DFT results

DFT-LDA predicts that anatase TiO₂ co-doped with 1 Sc substituting for Ti and 1 interstitial Li per 16 formula units (minimum-energy configuration among those examined, at zero applied stress) (remark: the same calculation in r2SCAN+rVV10 missed its lab check; the rutile cell can't hold a distortion that may lower it; these methods wrongly put other TiO2 phases below rutile) has an energy relative to the rutile phase of -51.4 meV per formula unit.